Calculated properties

wurtzite AlN, complex formed by carbon incorporated on the nitrogen sublattice and beryllium incorporated on the aluminum sublattice, charge +1, spin 1/2, about Cs symmetry, nucleus: Al with 3 N at 1.85 to 1.91 Å and 1 C at 2.23 Å, 2.23 Å from the atom with the most spin, mean of 2 alike | DD-PBE0 on HSE06 geometries (remark: this charge is never the stable one) | ²⁷Al quadrupolar coupling constant: 12.5 MHz | net spin within the atom's Voronoi cell: 0.062 electrons
α-Al2O3 in R-3c, complex formed by magnesium incorporated on the aluminum sublattice and fluorine incorporated on the oxygen sublattice, charge +1, spin 1/2, about C1 symmetry, nucleus: Al with 6 O at 1.85 to 1.95 Å, 1.94 Å from the atom with the most spin | hybrid DFT (HSE06) (remark: HSE06, which gave the structure, may spread the hole too far) | ²⁷Al quadrupolar coupling constant: 4.21 MHz | η_EFG: 0.54 | net spin within the atom's Voronoi cell: -0.005 electrons | s contribution to the site's PAW-sphere spin magnetisation: -0.002 electrons | p-projected spin magnetization within the atom's PAW sphere: -0.004 electrons | integrated d spin density inside the atomic PAW sphere: -0.001 electrons